Computed values

We ran r²SCAN on monoclinic HfNa₂O₃ (space group C2/c) (remark: doubtful: two programs disagree under PBEsol) and found that its heat of formation is -2.8 eV per atom.
When hexagonal Sn₂Cu₂ZrY (space group P6̄m2) is calculated with PBEsol, the heat of formation is -0.6 eV per atom.
We ran LDA on tetragonal AlInSe₂ (space group I4/mcm) and found that its heat of formation is -0.7 eV per atom.
When rhombohedral TlAg₂NaCl₆ (space group R3) is calculated with r²SCAN+SOC, the heat of formation is -1.0 eV per atom.
When orthorhombic Pt₄VMnTa₂ (space group Cmmm) is calculated with LDA (remark: doubtful: it includes the strain energy of another functional's geometry), the heat of formation is -0.6 eV per atom.
We ran PET-OMAD-S (machine-learned potential) on rhombohedral ZnMg₃SeTe₃ (space group R3m) and found that its heat of formation is -0.8 eV per atom.
When LaCu2Pt3 (space group Cmmm) is calculated with BEEF-vdW, the heat of formation is -0.7 eV per atom.
We ran r²SCAN on trigonal Al₂InN₃ (space group P3m1) and found that its heat of formation is -1.0 eV per atom.
When rhombohedral Ba₂CN₂O (space group R3̄m) is calculated with WC (remark: doubtful: it includes the strain energy of another functional's geometry), the heat of formation is -1.4 eV per atom.
We ran HSE06 on rhombohedral Sn₂ZnCoO₆ (space group R3) and found that its heat of formation is -1.6 eV per atom.
We ran PBEsol on half-Heusler NiZrGe and found that its heat of formation is -0.8 eV per atom.
When trigonal Sr₂SCl₂ (space group P3̄m1) is calculated with PET-OMat-S+D3(BJ) (machine-learned potential), the heat of formation is -2.6 eV per atom.
When monoclinic Ca₄PBiBr₂ (space group P2/m) is calculated with r²SCAN+D3(BJ)-ATM, the heat of formation is -1.7 eV per atom.
When rhombohedral Ga₄BSb₅ (space group R3m) is calculated with HSE06, the heat of formation is 0.0 eV per atom.
When tetragonal AlCu₂LaMg (space group I4̄m2) is calculated with optB88-vdW, the heat of formation is -0.3 eV per atom.
When monoclinic InGeBi (space group Cm) is calculated with PBEsol, the heat of formation is 0.2 eV per atom.
When triclinic Hg₂Mg₄Te₅S (space group P1) is calculated with PBEsol, the heat of formation is -0.6 eV per atom.
We ran PBEsol on Ba2SrCdS4 (space group P2/m) and found that its heat of formation is -1.7 eV per atom.
When RbNa2TaSe4 (space group I-42m) is calculated with MACE-MPA-0 (machine-learned potential), the heat of formation is -1.1 eV per atom.
When monoclinic Cd₂SrBa₃Sb₄ (space group Cm) is calculated with SevenNet-0 (machine-learned potential), the heat of formation is -0.9 eV per atom.
We ran LDA on tetragonal LiNaSeO₄ (space group I4̄) (remark: doubtful: it includes the strain energy of another functional's geometry) and found that its heat of formation is -1.6 eV per atom.
When Ga4AlP4As (space group Imm2) is calculated with PBEsol+SOC, the heat of formation is -0.4 eV per atom.
When tetragonal Sc₂N (space group I4₁/amd) is calculated with r²SCAN, the heat of formation is -1.4 eV per atom.
We ran SevenNet-l3i5 (machine-learned potential) on tetragonal K₂NaOCl (space group P4/mbm) and found that its heat of formation is -1.4 eV per atom.